DFT results

PBEsol gives C_P in ordered InAs₀.₅P₀.₅ in P4̄m2 (1 in every 8 substituted) a lattice constant a of 4.183 Å, a lattice constant c of 5.939 Å, a mean distance from the doped site to its 4 nearest neighbours of 2.209 Å and a change in volume per atom of -2.853 %.
r²SCAN predicts that Ta_Mo in W₂MoSi₆ in C222 (1 in every 4 substituted) has a lattice constant a of 4.608 Å, a lattice constant b of 7.973 Å, a lattice constant c of 6.579 Å, a mean distance from the doped site to its 10 nearest neighbours of 2.632 Å and a change in volume per atom of 0.625 %.
PBEsol predicts that ordered Hf₀.₅Ti₀.₅O₂ in C2/m has a lattice constant a of 10.75 Å, a lattice constant b of 3.878 Å, a lattice constant c of 7.740 Å, a density of 6.408 g/cm³, a mean distance to the nearest neighbour of 1.960 Å and a β of the conventional cell of 111.1 °. Measurements on Hf0.5Ti0.5O2 (Pbcn) find a density of 7.21 g/cm³.
PBE gives PdSe₂ in Pa3̄ a lattice constant a of 6.268 Å, a density of 7.131 g/cm³, a mean distance to the nearest neighbour of 2.503 Å and a shortest distance between two atoms of 2.441 Å. Experiment gives PdSe2 (distorted pyrite-type orthorhombic, Pbca) a density of 6.77 g/cm³.
PBEsol predicts that Sn_Sc in ScBiO₃ in R3c (1 in every 6 substituted) has a lattice constant a of 5.741 Å, a lattice constant c of 14.29 Å, a mean distance from the doped site to its 6 nearest neighbours of 2.096 Å and a change in volume per atom of 0.620 %.
PBE gives C_N (5-fold site) in Ca₃BN₃ in P4/mmm (1 in every 12 substituted) a lattice constant a of 3.559 Å, a lattice constant c of 8.215 Å, a mean distance from the doped site to its nearest neighbour of 1.429 Å and a change in volume per atom of -0.083 %.
PBEsol predicts that Bi_Pb in PbCdSe₂ in R3̄m (1 in every 7 substituted) has a lattice constant a of 4.152 Å, a lattice constant c of 20.27 Å, a mean distance from the doped site to its 6 nearest neighbours of 2.964 Å and a change in volume per atom of -0.120 %.
PBEsol gives Ga_Si in ringwoodite (Mg₂SiO₄) (12.5% Ga doping) a lattice constant a of 8.118 Å, a mean distance from the doped site to its 4 nearest neighbours of 1.861 Å and a change in volume per atom of 1.515 %.
PBEsol gives RbBF₄ in Cmcm a lattice constant a of 7.757 Å, a lattice constant b of 7.071 Å and a lattice constant c of 7.945 Å.
PBE gives Pb substituting for Ti in Ti2HfCN2 in I4/mmm (1 in 10) a lattice constant a of 3.177 Å, a lattice constant c of 13.24 Å, a mean distance from the doped site to its 6 nearest neighbours of 2.413 Å and a change in volume per atom of 4.421 %.
PBE predicts that Al_Si in ordered Sn₁.₅Ge₀.₅SiN₄ in C2 (1 in every 4 substituted) has a lattice constant a of 9.945 Å, a lattice constant b of 7.181 Å, a lattice constant c of 6.942 Å, a mean distance from the doped site to its 4 nearest neighbours of 1.875 Å and a change in volume per atom of 1.790 %.
PBEsol predicts that Mg3NH3 in Pm-3m has a lattice constant a of 4.189 Å.
PBE+D3(BJ) gives GeSSe in P3m1 a lattice constant a of 3.512 Å and a lattice constant c of 5.837 Å.
PBE predicts that In₃Al₃P₅As in P1 has a lattice constant a of 4.067 Å, a lattice constant b of 7.054 Å, a lattice constant c of 10.78 Å, a density of 3.799 g/cm³, a mean distance to the nearest neighbour of 2.441 Å and a mean distance from Al to its 4 nearest neighbours of 2.414 Å.
PBE gives ordered In₀.₇₅Al₀.₂₅N in R3m a lattice constant a of 3.453 Å and a lattice constant c of 34.12 Å.
PBEsol predicts that ordered YSc₀.₅In₀.₅N₂ in C2/m has a lattice constant a of 10.92 Å, a lattice constant b of 3.346 Å and a lattice constant c of 5.808 Å.